First-principles data

Hg3Cd3S5Se [P3m1]
functional: vdW-DF3-opt2
remark: doubtful: it includes the strain energy of another functional's geometry
heat of formation: -0.43 eV per atom

Ti3Ni2In [P4/mmm]
functional: HISS
electronic DOS in a window of about ±0.4 eV centered on the Fermi energy: 0.518 states/eV per atom

Li2B [R-3m]
functional: BLYP
atomic volume: 14.8 A^3/atom

TaVCo2Sb2 [P-4m2]
functional: r2SCAN
heat of formation: -0.22 eV per atom

chalcopyrite ZnSiN2, under biaxial strain of -1% in the (001) plane
functional: HSE06
calculated smallest direct gap: 4.866 eV

In4AlP4Sb [Imm2]
functional: PBEsol
isotropic shear modulus μ (Hill approximation): 30.12 GPa
Hill-averaged Young's modulus: 78.14 GPa
VRH Poisson's ratio: 0.297
calculated Vickers hardness (empirical relation): 4.549 GPa
polycrystalline longitudinal elastic wave velocity vl: 4.714 km/s

K3RbAu2Sb2 [Pm]
functional: r2SCAN
me*: 0.37 m0

CoNi2Pd [R-3m]
functional: PBEsol
remark: without LO-TO splitting
top zone-centre optical mode: 300 cm^-1